Computed values

According to HISS, interstitial H in amorphous In-Si oxide (In:Si = 5:1) (Fermi level at the conduction band minimum, against ½H2) (remark: a learned potential made the glass; not checked against measurements) has a standard deviation over samples of the formation energy at the most stable site, charge +1 of 0.20 eV and a standard deviation across samples of the formation energy at the most stable site in charge state -1 (hydride only for charge -1) of 0.36 eV.
At the DD-PBE0 level, interstitial hydrogen in amorphous tin zinc oxide (Sn:Zn = 1:1) (EF − E_CBM = 0, Δμ = 0 with respect to ½H2) (remark: a learned potential made the glass; not checked against measurements) shows a standard deviation over samples of the formation energy at the most stable site, charge +1 of 0.10 eV and a standard deviation across samples of the formation energy at the most stable site in charge state -1 (hydride only for charge -1) of 0.17 eV.